Relaxed structures from a DFT study of C on O's site next to Sc on Zr's site in ZrO2 (P21/c); on the O site with 3 Zr at a mean 2.09 Å

They can include metastable forms, forms that only their symmetry keeps from distorting, and reference structures, such as a clean host or a free molecule. Many lattices were held, and may come from another functional. Learned potentials proposed many of the starting structures, and made any amorphous part.

A supercell with the defect (1 C, 95 O, 1 Sc and 47 Zr atoms, charge +1, net moment 2 μB), relaxed in HSE06:
144
Lattice="-4.2917 -10.4497 -5.2508 4.2917 -10.4497 5.2508 -11.1685 5.2249 5.2802" pbc="T T T"
Zr -3.41 -10.254 -3.74
O -4.977 -9.126 -2.746
O -4.608 -11.796 -2.5
O -4.495 -6.57 -2.491
O -7.736 -9.629 -1.933
O -2.562 -4.204 -1.855
O -2.568 -14.764 -1.836
O -2.641 -9.557 -1.844
Zr -6.078 -5.459 -1.523
Zr -5.992 -10.611 -1.44
Zr -3.808 -13.297 -1.095
Zr -8.949 -8.085 -1.102
Zr -3.791 -8.041 -1.097
O -7.22 -12.148 -0.865
O -2.103 -17.365 -0.766
O -2.124 -12.151 -0.774
O -7.256 -6.964 -0.789
O -12.41 -6.931 -0.764
O -2.114 -6.909 -0.772
O -0.214 -19.608 -0.112
O -5.378 -14.39 -0.11
O -0.214 -14.393 -0.119
O -10.519 -9.187 -0.113
O -5.363 -9.177 -0.105
O -0.229 -9.184 -0.119
O -10.553 -3.965 -0.099
O -0.197 -3.984 -0.122
O -5.386 -3.95 -0.124
C -2.471 -1.082 -0.121
O -10.067 -6.517 0.139
O -4.936 -6.491 0.14
O -4.917 -11.702 0.152
O -8.163 -8.786 0.745
O -3.016 -3.535 0.749
O -3.043 -13.97 0.789
O -3.039 -8.737 0.791
O -13.354 -3.528 0.824
O -8.214 -3.541 0.789
Zr -1.348 -18.058 1.106
Zr -6.483 -12.838 1.105
Zr -1.34 -12.845 1.111
Zr -11.645 -7.621 1.126
Zr -6.495 -7.603 1.125
Zr -1.327 -7.625 1.114
Sc -1.179 -2.617 1.142
Zr -11.653 -2.389 1.14
Zr -6.541 -2.401 1.129
O -2.531 -0.908 1.18
Zr -4.25 -15.451 1.537
Zr 0.917 -15.436 1.527
Zr -9.391 -10.232 1.537
Zr -9.414 -5.013 1.544
Zr -4.215 -4.993 1.534
Zr 0.953 -5.043 1.534
Zr -4.376 0.283 1.474
Zr -4.233 -10.22 1.556
Zr 0.909 -10.24 1.552
O -7.688 -11.357 1.845
O -2.542 -16.576 1.851
O -2.543 -11.359 1.855
O -12.88 -6.151 1.871
O -7.717 -6.163 1.872
O -2.529 -6.138 1.857
O -7.707 -0.91 1.871
O -5.817 -14.324 2.511
O -0.662 -14.349 2.513
O -10.951 -9.113 2.52
O -5.808 -9.096 2.515
O -0.647 -9.136 2.508
O -10.973 -3.887 2.533
O -5.799 -3.874 2.51
O -5.829 1.361 2.511
O -0.59 -3.958 2.551
O -5.358 -17.019 2.764
O -10.492 -11.8 2.773
O -5.365 -11.785 2.768
O -0.218 -11.808 2.788
O -10.532 -6.564 2.777
O -5.367 -6.557 2.77
O -0.195 -6.593 2.754
O -10.52 -1.343 2.781
O -5.349 -1.319 2.755
O -8.625 -14.76 3.426
O -3.487 -14.782 3.425
O -8.603 -9.508 3.4
O -3.482 -9.539 3.43
O 1.743 -9.453 3.35
O -8.613 -4.3 3.397
O -3.458 -4.312 3.409
O -8.627 0.9 3.435
Zr -6.92 -10.662 3.742
Zr -1.8 -10.687 3.737
Zr -1.758 -5.45 3.736
Zr -6.922 -5.436 3.746
Zr -6.918 -15.897 3.752
Zr -12.051 -10.673 3.766
Zr -12.093 -5.45 3.759
Zr -12.066 -0.221 3.759
Zr -6.939 -0.232 3.758
Zr 0.498 -8.052 4.147
Zr -4.658 -2.818 4.144
Zr -9.803 -13.268 4.19
Zr -4.698 -13.288 4.162
Zr 0.416 -13.318 4.191
Zr -9.824 -8.054 4.178
Zr -4.687 -8.046 4.169
Zr -9.834 -2.856 4.176
Zr -9.819 2.399 4.173
O -3.014 -12.168 4.473
O -8.128 -12.136 4.506
O -2.985 -6.92 4.482
O -8.134 -1.709 4.504
O -8.162 -6.865 4.554
O -6.246 -9.173 5.147
O -1.115 -9.163 5.127
O -6.223 -3.953 5.14
O -10.971 3.929 5.343
O -10.937 -11.706 5.414
O -5.797 -11.722 5.403
O -0.753 -11.71 5.4
O -10.952 -6.499 5.42
O -5.797 -6.492 5.395
O -0.645 -6.48 5.379
O -10.931 -1.293 5.412
O -5.788 -1.279 5.388
O -9.031 -8.778 6.025
O 1.207 -8.709 6.042
O -9.016 -3.601 6.024
O -3.894 -3.492 6.03
O -3.913 -8.732 6.06
O -9.05 1.697 6.06
Zr -7.355 -7.617 6.388
Zr -2.221 -7.583 6.356
Zr -7.345 -2.406 6.364
Zr -5.111 -10.222 6.797
Zr -5.085 -4.993 6.778
O -8.571 -11.357 7.148
O -3.394 -6.104 7.102
O -8.541 -0.943 7.134
O -8.64 -6.282 7.321
O -6.665 -9.101 7.782
O -6.668 -3.894 7.78
O -6.195 -6.552 7.998
Zr -7.705 -5.377 8.984

A supercell with the defect (1 C, 95 O, 1 Sc and 47 Zr atoms, charge +1), relaxed in HSE06:
144
Lattice="-4.2917 -10.4497 -5.2508 4.2917 -10.4497 5.2508 -11.1685 5.2249 5.2802" pbc="T T T"
Zr -3.363 -10.204 -3.71
O -4.951 -9.104 -2.731
O -4.496 -11.787 -2.492
O -4.493 -6.571 -2.497
O -2.584 -4.253 -1.872
O -2.64 -14.817 -1.807
O -7.77 -9.561 -1.848
O -2.611 -9.537 -1.829
Zr -6.062 -10.66 -1.529
Zr -6.072 -5.454 -1.528
Zr -3.83 -13.287 -1.092
Zr -8.966 -8.073 -1.091
Zr -3.816 -8.046 -1.084
O -2.067 -17.527 -0.873
O -7.26 -12.15 -0.792
O -2.12 -12.171 -0.806
O -12.41 -6.94 -0.764
O -7.268 -6.928 -0.774
O -2.108 -6.918 -0.771
O -0.142 -19.562 -0.054
O -5.39 -14.436 -0.119
O -0.225 -14.382 -0.134
O -10.533 -9.181 -0.101
O -5.38 -9.176 -0.116
O -0.228 -9.18 -0.106
O -5.415 -3.96 -0.112
O -10.536 -3.948 -0.1
O -0.241 -3.933 -0.131
O -4.942 -11.723 0.126
O -10.079 -6.493 0.148
O -4.927 -6.484 0.132
O -3.006 -3.428 0.682
O -3.085 -13.959 0.795
O -8.185 -8.751 0.777
O -3.043 -8.718 0.806
O -13.3 -3.508 0.825
O -8.198 -3.535 0.795
Zr -1.324 -18.084 1.103
Zr -6.497 -12.83 1.112
Zr -1.397 -12.849 1.082
Zr -11.642 -7.615 1.13
Zr -6.495 -7.601 1.116
Zr -1.336 -7.604 1.107
Zr -11.627 -2.383 1.144
Zr -6.498 -2.402 1.109
Zr -1.281 -2.397 1.13
Zr -4.256 -15.466 1.54
Zr 0.915 -15.451 1.516
Zr 0.853 -10.294 1.531
Zr -9.397 -10.213 1.542
Zr -4.268 -10.214 1.527
Zr -4.227 -4.958 1.5
Zr 0.924 -5.01 1.528
Zr -4.252 0.199 1.516
Zr -9.401 -5.005 1.557
O -2.529 -16.566 1.806
O -2.609 -11.336 1.817
O -2.528 -6.088 1.819
O -2.509 -0.89 1.764
O -7.703 -11.356 1.868
O -7.727 -6.176 1.92
O -12.836 -6.118 1.866
O -7.695 -0.917 1.874
O -0.672 -14.358 2.484
O -5.817 -14.325 2.517
O -10.972 -9.114 2.532
O -5.823 -9.082 2.527
O -0.557 -9.102 2.526
O -10.955 -3.889 2.545
O -5.804 -3.878 2.509
O -0.65 -3.855 2.497
O -5.818 1.332 2.521
O -0.388 -11.828 2.68
O -5.353 -17.022 2.758
O -10.499 -11.771 2.777
O -5.372 -11.777 2.768
O -10.513 -6.57 2.786
O -0.221 -6.568 2.766
O -5.35 -6.539 2.759
O -10.507 -1.359 2.796
O -5.351 -1.34 2.754
O -8.632 -14.779 3.446
O -3.484 -14.775 3.409
O -8.597 -9.476 3.402
O -3.485 -9.52 3.419
O -8.619 -4.298 3.44
O -3.452 -4.28 3.366
O -8.626 0.887 3.451
C 1.918 -11.58 3.739
Zr -12.075 -10.675 3.75
Zr -1.822 -10.681 3.731
Zr -6.919 -10.649 3.744
O 1.542 -10.143 3.651
Zr -1.783 -5.448 3.724
Zr -6.919 -15.896 3.754
Zr -12.08 -5.446 3.751
Zr -6.923 -5.437 3.762
Zr -12.081 -0.218 3.756
Zr -6.923 -0.235 3.755
Zr 0.403 -13.284 4.063
Zr -4.691 -13.289 4.16
Zr -9.788 -13.246 4.187
Zr -9.827 -8.054 4.193
Zr 0.442 -8.053 4.217
Zr -4.683 -8.034 4.163
Zr -9.831 -2.846 4.198
Zr -4.67 -2.825 4.154
Zr -9.82 2.389 4.169
O -2.997 -12.155 4.478
O -8.119 -12.116 4.509
O -2.972 -6.917 4.479
O -8.132 -1.737 4.517
O -8.209 -6.789 4.684
O -1.117 -9.192 5.144
O -6.229 -3.954 5.139
O -6.26 -9.146 5.167
O -10.96 -11.688 5.396
O -5.78 -11.703 5.4
O -0.656 -11.728 5.361
O -0.603 -6.55 5.363
O -10.964 -6.488 5.412
O -5.796 -6.499 5.384
O -10.933 -1.269 5.419
O -5.787 -1.271 5.391
O -10.944 3.939 5.417
O -9.022 -8.8 6.021
O -3.89 -3.518 6.031
O -3.914 -8.737 6.06
O 1.222 -8.713 6.061
O -9.069 1.715 6.078
O -9.038 -3.622 6.177
Zr -7.331 -7.656 6.41
Zr -2.207 -7.633 6.378
Zr -7.335 -2.394 6.39
Zr -5.091 -10.238 6.805
Zr -5.078 -5.005 6.781
O -8.557 -11.362 7.141
O -3.374 -6.116 7.1
O -8.544 -0.899 7.108
O -8.81 -6.486 7.57
O -6.662 -9.134 7.788
O -6.621 -3.845 7.754
O -6.16 -6.595 7.967
Sc -7.44 -5.333 9.072
